Simulation summary

Compound & Case & Method & Remark & Result \\
\hline
O vacancy with added 2 H near the interface of HfO2/SiO2 on Si0.75Ge0.25(001) strained to Si & 0.1 Å into the amorphous SiO2 from interface 1, the upper (001) face of Si0.75Ge0.25 against SiO2 & HISS & one site in one model; one charge is only metastable; the passivant doesn't stay bonded at the defect; the same calculation in HSE06 missed its lab check & energy of the +1/0 transition level relative to the valence-band edge of Si$_{0.75}$Ge$_{0.25}$ -2.35 eV \\
Ge vacancy near the interface of SiO2 on relaxed Si0.75Ge0.25(001) & 7.9 Å into the Si0.75Ge0.25 from interface 1, at a site bonded to 1 Ge + 3 Si & HSE06 & one site in one model; this method missed its lab check & energy of the +1/0 transition level relative to the valence-band edge of Si$_{0.75}$Ge$_{0.25}$ 0.07 eV; depth of the (+1/0) level below the Si$_{0.75}$Ge$_{0.25}$ conduction band minimum 0.94 eV; ε(+1/0) − E$_{VBM}$, a-SiO$_2$ 4.24 eV; conduction band minimum of amorphous SiO$_2$ minus the (+1/0) charge transition level 3.23 eV; energy of the 0/-1 transition level relative to the valence-band edge of Si$_{0.75}$Ge$_{0.25}$ 0.39 eV; depth of the (0/-1) level below the Si$_{0.75}$Ge$_{0.25}$ conduction band minimum 0.62 eV \\
H_i near the interface of Si$_{0.75}$Ge$_{0.25}$ pseudomorphically grown on Si(001) & 6.8 Å into the Si from interface 1, bonded to 2 Si at charge +1, bonded to 1 Si at charge -1 & HISS & one site in one model; the same calculation in HSE06 missed its lab check & energy of the +1/-1 transition level relative to the valence-band edge of Si$_{0.75}$Ge$_{0.25}$ 0.77 eV \\